trigonal ordered HgS0.875Se0.125 (P3m1, No. 156)
functional: PET-OMat-S (machine-learned potential)
remark: without LO-TO splitting
highest optical phonon frequency at Γ: 265 1/cm

SiGe (P3m1), -1% uniaxial strain along [1-100]
functional: GFN1-xTB (tight binding)
mean atomic volume: 23.1 Å³/atom

δ-WN
functional: DFT-PBE
remark: without LO-TO splitting
highest optical phonon frequency at Γ: 459 1/cm

ZrVS2Se2 (Pm), +1% uniaxial strain along [001]
functional: PBE+D3(BJ)
lattice constant a: 5.745 Å
lattice parameter b: 3.470 Å
c-axis lattice parameter: 6.091 Å
density: 4.981 g/cm3
average nearest-neighbor distance: 2.460 Å
minimum first-shell distance around Se: 2.535 Å

rhombohedral MoSTe (R3m, No. 160)
functional: PBE+D3(BJ)
mean atomic volume: 20.1 Å³/atom

cubic Au (Fm-3m, No. 225)
functional: DFT-PBE
bulk modulus B: 141 GPa
measured: bulk modulus = 167 GPa

LiBiO2 (P4mm), +1.5% biaxial strain in the (100) plane
functional: r2SCAN+D4
remark: doubtful: the cell's symmetry or starting geometry may have kept it from a lower structure
E_strain: -0.032 meV per atom
mean biaxial stress (tension positive): 0.177 GPa

monoclinic IrNi3Ge2Si2 (Pm, No. 6), +3% (001) biaxial strain
functional: PET-OMat-S (machine-learned potential)
mean atomic volume: 13.9 Å³/atom

cubic PdCd3 (Pm-3m, No. 221), uniaxial strain ∥ [001]: +1.5%
functional: DFT-PBEsol
mean atomic volume: 18.0 Å³/atom

trigonal Ti8Mo4CN3 (P-3m1, No. 164)
functional: PET-OMAD-S (machine-learned potential)
ΔE_f: -0.82 eV/atom

Ru2Ni2CuAl5 (P2/m), -1.2% uniaxial strain along [001]
functional: revTPSS
DOS near E_F (about ±0.2 eV): 0.347 states/eV per atom

trigonal MgGe2PbO5 (P3m1, No. 156), 0.5 GPa
functional: rVV10
volumetric strain: -1.419 %

TiMo3CN3 (P3m1), -2.25% biaxial strain in the (11-20) plane
functional: SevenNet-0 (machine-learned potential)
E_strain: 17.35 meV per atom
mean biaxial stress (tension positive): -11.92 GPa

rhombohedral GeTi3O8 (R3m, No. 160), +2.4% (0001) biaxial strain
functional: DFT-PBEsol
mean atomic volume: 23.8 Å³/atom

trigonal WMoSeTe2S (P3m1, No. 156), +1.5% (0001) biaxial strain
functional: DFT-r2SCAN
calculated E_g (direct): 0.760 eV

PrRh3C2 (P6/mmm)
functional: DFT-PBE
density: 10.06 g/cm3
average nearest-neighbor distance: 2.352 Å
lattice constant a: 5.378 Å
c-axis lattice parameter: 3.120 Å
average Rh-site bond length (4 nearest neighbors): 2.201 Å

trigonal Hf3S2Se3Te (P3m1, No. 156), -1.2% (0001) biaxial strain
functional: r2SCAN+D3(BJ)
lattice constant a: 3.687 Å
c-axis lattice parameter: 18.73 Å
density: 7.262 g/cm3
average nearest-neighbor distance: 2.620 Å
minimum first-shell distance around S: 2.536 Å
d_max from S to its first coordination shell: 2.540 Å

pyrochlore Y2Hf2O7, 8 GPa
functional: DFT-PBEsol
calculated E_g (direct): 3.042 eV

orthorhombic BaSrZr2O6 (Pmm2, No. 25)
functional: SevenNet-0 (machine-learned potential)
remark: without LO-TO splitting
highest optical phonon frequency at Γ: 734 1/cm

As2TaOsO8 (I-4), on the lattice of Sb2TaOsO8
functional: DFT-PBE
average nearest-neighbor distance: 1.968 Å
average As-site bond length (8 nearest neighbors): 2.396 Å

trigonal ordered SnS1.5Se0.5 (P3m1, No. 156)
functional: r2SCAN+rVV10
hole conductivity effective mass (directional harmonic mean): 0.594 m₀

hexagonal MoP (P-6m2, No. 187), +2.4% equibiaxial strain in (0001), other strain components zero
functional: DFT-PBEsol
average nearest-neighbor distance: 2.473 Å
minimum first-shell distance around Mo: 2.473 Å
d_max from Mo to its first coordination shell: 2.473 Å

WSSe, free-standing 2D crystal
functional: DFT (LDA)
calculated E_g (direct): 1.825 eV

orthorhombic Pt5PdGe2Si (Amm2, No. 38), +0.8% (001) biaxial strain
functional: DFT-PBEsol
mean atomic volume: 14.9 Å³/atom